Simulation summary

La2O2Se (P-3m1) by optB88-vdW => harmonic mean of the directional hole effective masses 0.901 m0
AlGa6N7 (C2/m, no. 12) by GGA-PBE (remark: doubtful) => harmonic mean of the directional hole effective masses 0.729 m0
Ge3Si13 (Cm), +1.6% biaxial strain in the (001) plane by GGA-PBE => harmonic mean of the directional hole effective masses 0.185 m0, total energy per atom referenced to zero strain 5.743 meV per atom, average in-plane normal stress (+ tensile, − compressive) 2.686 GPa
AuBr2Na (R-3m, no. 166) by GGA-PBEsol => harmonic mean of the directional hole effective masses 0.899 m0